Calculated properties

defect complex of an oxygen vacancy and an added nitrogen atom near the a-SiO2/a-InGaZnO4 heterointerface (model 2), d_int = 1.8 Å (in a-SiO2, from interface #2)
functional: HSE06 hybrid DFT
remark: one site in one model
total spin moment in charge state +3: 2 μB
distance from the N atom to its nearest bonded neighbor, O, in the +3 charge state: 1.223 Å
partial charge of the nitrogen atom from intrinsic atomic orbitals, charge state +3: -0.11 e
Hirshfeld spin population of the most spin-polarized atom, N, charge state +3: 1.09 μB

interstitial C near the interface of SiO2 on the polar faces of 4H-SiC, 3.3 Å into the amorphous SiO2 from interface 1, the Si face, (0001), of 4H-SiC against SiO2, bonded to 1 O + 1 Si at charge +2, bonded to 1 O + 2 Si at charge -2
functional: HSE06 hybrid DFT
remark: one site in one model
total spin moment in charge state -1: 1 μB
distance from the C atom to its nearest bonded neighbor, O, in the -1 charge state: 1.34 Å
partial charge of the carbon atom from intrinsic atomic orbitals, charge state -1: -0.47 e
Hirshfeld spin population of the most spin-polarized atom, C, charge state -1: 0.50 μB